We ran r2SCAN on an O atom (bonded to 3 Ga; 3.02 Å from the defect) at interstitial H (charge -1; as a hydroxyl; nearest metals In at 2.5 Å, In at 2.7 Å, Ga at 2.9 Å, In at 3.0 Å and Ga at 3.0 Å) in amorphous InGaZnO4 of low density (5.53 g/cm³) (remark: such values missed their lab check; a learned potential made the glass; it may ionize in a larger cell; metals trap two of the electrons, and in HSE06 such forms are almost never as stable as charge +1) and found that its C_Q (e²qQ/h) of ¹⁷O is 5.05 MHz and its η (EFG) is 0.61.

We ran r²SCAN+rVV10 on the reaction O-H* + O-Zr(NEtMe)3* → (O)2Zr(NEtMe)2* + HNEtMe (later ligand exchange; following O-H* + Zr(NEtMe)4 → O-Zr(NEtMe)3* + HNEtMe; the grafted Zr is bonded to one O of the surface) on a-SiO$_{2}$ surface, OH coverage 4.1 nm⁻² (cell cross-section 1.45 nm² parallel to the surface) (remark: may be largely strain; one patch of a glass that a learned potential made) and found that its Zr–O distance for the bond formed in the reaction, in the product is 2.02 Å.

We ran rev-vdW-DF2 on Ta(NMe2)5 adsorbed on Ru(0001), with a full layer of H in fcc hollows (coverage 0.99 per nm², intact) (remark: not checked against measurements; at best metastable, as a reacted form is lower in r2SCAN+rVV10) and found that its energy of adsorption, negative when adsorption is favorable is -0.89 eV.

We ran r²SCAN ΔSCF on r²SCAN+rVV10 geometries on a surface Si atom (bonded to 3 Si, and to W of the adsorbate; 0.1 Å below the adsorbate-free surface's top heavy atom) beside reacted W(CO)6 (split into C5O5W (on Si) and CO (on Si)) on Si(100)-p(2×2) (clean, buckled dimers) (at a coverage of 0.85/nm²) (remark: its lab check passed, but had no case like this; other products may be lower) and found that its binding energy E$_{b}$ of the silicon 2p3/2 level with respect to the vacuum level of the surface without adsorbates (calibrated to one measured line) is 104.51 eV, its XPS chemical shift of Si 2p3/2 from the substrate component is 0.27 eV, its initial-state term of ΔE$_{B}$(Si 2p3/2) relative to the substrate line is 0.31 eV and its ΔBE_final(Si 2p3/2) vs. substrate peak is -0.04 eV.

When one additional C atom incorporated in an amorphous W$_{2}$N matrix (in one simulation cell, at the highest saddle point of the most favorable long-range diffusion path, 1.92, 1.99 and 2.01 Å from neighboring W atoms, excluding zero-point energy) is calculated with RPBE on rescaled r²SCAN geometries (remark: not checked against measurements; the glass itself settled at a site, which makes this unsure; for H in metallic glasses such barriers are mostly above the measured ones; a learned potential made the glass), the diffusion activation energy is 2.40 eV.

When Ni$_{Hf}$ in monoclinic HfO$_{2}$ (P2$_{1}$/c) (charge +2, spin 1, about C1 symmetry, nucleus: Hf with 7 O at 2.01 to 2.28 Å, 4.04 Å from the atom with the most spin) is calculated with DD-PBE0 on HSE06 geometries (remark: hardly checked against measurements for such a metal; a lower, rearranged state exists; the isotropic part lacks core polarization), the ¹⁷⁷Hf Fermi contact hyperfine interaction is -10.0 MHz and the ¹⁷⁷Hf anisotropic hyperfine parameter b (A∥ = a + 2b) is 0.31 MHz.